## amorphous InGaZnO4 of low density (5.53 g/cm³), Ga atom (neighbours O at 1.84, 1.89, 2.03 and 2.09 Å; H at 1.62 Å; nearest metal Zn at 2.80 Å; 1.62 Å from the defect) at interstitial H (charge -1; as H on metal; nearest metals Ga at 1.6 Å, Zn at 2.0 Å, Ga at 2.6 Å, Zn at 3.1 Å and In at 3.2 Å)
r²SCAN ΔSCF results
remark: not checked against measurements; a learned potential made the glass; usually not the lowest form at this charge; without the cell's charged background, about 0.2 eV higher per unit of positive charge
Ga 2p core-level binding energy shift relative to the Ga average in the defect-free film: -0.30 eV